First-principles data

A free-standing 3.05 nm thick (110) film of Pt in Fm-3m (22 atomic layers, 300 K, current along [001]) was studied in r²SCAN on rescaled PBEsol geometries (remark: not checked against measurements), where its ballistic electrical conductance per unit transverse length equals 63.9 G₀/nm, its ballistic electrical conductance divided by cross-section area equals 1.61 ×10¹⁵ S/m², its (G_bal/A)/(G_bal/A)_bulk equals 0.781 and its conductivity ratio σ/σ_bulk assuming equal, constant relaxation times equals 0.589.
An N atom (in C6H16NSi; bonded to 2 C and Si) of reacted SiH3(NiPr2) (split into C6H16NSi (on O) and H (on Hf)) on clean (-111) face of HfO2 in the monoclinic phase (coverage 0.76 per nm²) was studied in HSE06 ΔSCF on r²SCAN+rVV10 geometries (remark: its lab check passed, but had no case like this; other products may be lower), where its N 1s binding energy (referenced to the vacuum level of the adsorbate-free surface, calibrated to one measured line) equals 403.65 eV.
Pca2₁ ZrO2 with La on 6.25% and Ta on 6.25% of the cation sites ((001) film at 0% biaxial strain, one quasi-random Zr28La2Ta2O64 cell) was studied in DFT-PBEsol (remark: not checked against measurements), where its mean strain-clamped static permittivity, electronic plus ionic equals 28.5, its static dielectric constant normal to the film at fixed strain equals 29.9, its average high-frequency dielectric constant ε_∞ equals 5.54, its static dielectric constant for E ∥ a (long axis), clamped cell equals 24.0, its b-axis static k value at fixed strain equals 31.4 and its ε_cc(0) at fixed strain, c being the polar axis equals 29.9.
Interstitial C in RuAl in Pm-3m (most stable site, C next to 2 Al and 4 Ru) was studied in DFT (r2SCAN), where its lowest of the three local vibrational mode energies of C (host atoms fixed) equals 68 meV, its second-lowest of the three local vibrational mode energies of C (host atoms fixed) equals 68 meV and its highest of the three localised-mode energies of carbon (frozen host) equals 106 meV.